First-principles data

## IrAlF6 [R-3, #148], Ru on the Ir site (Ru_Ir), 1-in-4 replacement
r²SCAN results
total spin magnetic moment of the cell: 1 Bohr magnetons
highest spin moment of any atom: 0.732 Bohr magnetons

## open-framework elemental silicon (Si24), substitutional Ag impurity (Ag_Si) (site 2 of 3), 1-in-36 replacement
MS0 results
remark: doubtful
total spin magnetic moment of the cell: 0.334 Bohr magnetons
highest spin moment of any atom: 0.036 Bohr magnetons